{"compound": "a regular Si-Si bond with added S near the interface of Si4O5N2 on Si(001)", "system": "0.1 Å into the amorphous Si4O5N2 from interface 2", "method": "HISS", "remark": "one site in one model; a lower state of another sort isn't counted; the passivant doesn't stay bonded at the defect; includes a wider rearrangement of the stack; not checked against measurements", "passivation reaction energy (negative if exothermic) exchanging atoms with orthorhombic S8 (Fermi level at mid-gap of Si) [eV]": -0.83, "passivation reaction energy (negative if exothermic) from H2S, releasing H2, Fermi level at mid-gap of Si [eV]": -0.33}
{"compound": "an O vacancy with added S near the interface of amorphous HfO2 on amorphous In2O3", "system": "0.0 Å into the amorphous HfO2 from interface 1", "method": "HSE06", "remark": "one site in one model; a lower state of another sort isn't counted; a lower structure may be missing; the defect moves or rebonds away from this site; includes a wider rearrangement of the stack; an unsure charge correction; its depth differs with its charge; not checked against measurements", "passivation reaction energy (negative if exothermic) exchanging atoms with orthorhombic S8, Fermi level at mid-gap of amorphous In2O3 [eV]": -2.44, "passivation reaction energy using H2S as the source and giving off H2 (negative for exothermic), with EF at mid-gap of amorphous In2O3 [eV]": -2.02}